Simulation summary

When nitrogen-site carbon (next to 4 Ti and 2 Zr) in ordered Zr₀.₂₅Ti₀.₇₅N [I4/mmm] (1/16 substitution) is calculated with MACE-MPA-0 (machine-learned potential), the ΔE_sub is 1.42 eV.
When hafnium-site zirconium in HfPdSn [P6₃mc] (1/12 substitution) is calculated with DFT-HSE06, the ΔE_sub is -0.33 eV.
When molybdenum-site vanadium (site 2 of 4) in TaMo₇ [R3̄m] (1/28 substitution) is calculated with DFT-HSE06, the ΔE_sub is -0.35 eV.
We ran r2SCAN+SOC on As substituting for Te (next to 6 Sn) in Sn4Ge2S3Te3 [Pm] (1 in 6) and found that its ΔE_sub is 0.40 eV.
When P substituting for Se (site 2 of 2) in Pb7S4Se3 [C2/m] (1 in 9) is calculated with DFT-r2SCAN, the ΔE_sub is 2.03 eV.
When tellurium-site bromine (site 2 of 7) in HfPd₃Te₇Se [P3m1] (1/21 substitution) is calculated with r2SCAN+rVV10, the ΔE_sub is -0.59 eV.
When oxygen-site nitrogen in AgZn₂AlO₄ [I4̄2m] (1/20 substitution) is calculated with SevenNet-0 (machine-learned potential), the ΔE_sub is 3.79 eV.
We ran DFT-PBEsol on Si substituting for Ge in V7Ge [Pm-3] (1 in 4) and found that its ΔE_sub is -0.43 eV.